compound & space group & system & method & remark & result \\
\hline
VSnS2Se2 & P3m1 & - & PBE+D3(BJ) & - & average DOS within approximately ±0.2 eV of the Fermi level 0.389 states/eV per atom; spin polarization ratio near the Fermi energy 75.02 %; largest local magnetic moment (spin contribution) 1.167 μ_B \\
monoclinic manganese aluminum antimonide (Mn2AlSb) & #4 & - & DFT-PBEsol & - & average DOS within approximately ±0.2 eV of the Fermi level 0.518 states/eV per atom; spin polarization ratio near the Fermi energy -44.68 %; largest local magnetic moment (spin contribution) 2.338 μ_B \\
hexagonal tin rhenium sulfide (SnReS4) & #187 & - & PBE+D3(BJ) & - & average DOS within approximately ±0.2 eV of the Fermi level 0.381 states/eV per atom; modulus of rigidity (Hill average) 13.40 GPa; VRH-averaged elastic modulus E 37.07 GPa; elastic stiffness constant C11 154.6 GPa; elastic stiffness constant C12 92.53 GPa; elastic stiffness constant C13 10.31 GPa \\
cubic magnesium zinc selenide (MgZn3Se4) & #221 & - & DFT (LDA) & doubtful & average DOS within approximately ±0.2 eV of the Fermi level 0.243 states/eV per atom \\
Ir4SiGe3 & Pm & - & DFT-r2SCAN & - & average DOS within approximately ±0.2 eV of the Fermi level 0.491 states/eV per atom \\
tetragonal Cu2 O1 Se1 & #115 & biaxial ε∥ = +1.6%, (001) plane & DFT-PBE & - & average DOS within approximately ±0.2 eV of the Fermi level 0.444 states/eV per atom; ⟨vF⟩ 4.715 10⁵ m/s; strain energy per atom 2.314 meV per atom; average in-plane normal stress (+ tensile, − compressive) 1.597 GPa \\
tetragonal Ba1 O2 Pb1 S1 & #123 & pressurized to 1.5 GPa & revTPSS & doubtful & average DOS within approximately ±0.2 eV of the Fermi level 0.239 states/eV per atom \\
PbSnCdSe3 & I4mm & at 4 GPa & DFT (LDA) & - & average DOS within approximately ±0.2 eV of the Fermi level 0.080 states/eV per atom \\
orthorhombic tantalum niobium oxide (TaNbO4) & #65 & - & RPBE & - & average DOS within approximately ±0.2 eV of the Fermi level 0.480 states/eV per atom \\
MoVTe2Se2 & P3m1 & +0.5% biaxial strain in the (0001) plane & DFT (LDA) & - & average DOS within approximately ±0.2 eV of the Fermi level 0.337 states/eV per atom; spin polarization ratio near the Fermi energy -35.98 %; largest local magnetic moment (spin contribution) 0.850 μ_B; strain energy per atom 0.599 meV per atom; average in-plane normal stress (+ tensile, − compressive) 0.852 GPa \\
Cr3Si & Pm-3n & +2% biaxial strain in the (110) plane & SCAN & - & average DOS within approximately ±0.2 eV of the Fermi level 0.671 states/eV per atom \\
TaMoCuAl5 & P4/mmm & -3% biaxial strain in the (001) plane & DFT (LDA) & - & average DOS within approximately ±0.2 eV of the Fermi level 0.310 states/eV per atom \\
δ′-NbN & #194 & - & DFT-PBE & - & average DOS within approximately ±0.2 eV of the Fermi level 0.206 states/eV per atom; ⟨vF⟩ 4.459 10⁵ m/s \\
orthorhombic Ta-Mo-Co compound Ta2Mo3Co3 & #38 & pressurized to 5 GPa & DFT-PBE & - & average DOS within approximately ±0.2 eV of the Fermi level 1.238 states/eV per atom \\
tetragonal silver lithium copper sulfide (AgLiCuS2) & #119 & pressurized to 2 GPa & DFT-r2SCAN & - & average DOS within approximately ±0.2 eV of the Fermi level 0.542 states/eV per atom \\
trigonal Ag-Sn compound Ag2Sn3 & #164 & uniaxial ε_[11-20] = -3%, ε⊥ = 0 & vdW-DF & - & average DOS within approximately ±0.2 eV of the Fermi level 0.433 states/eV per atom \\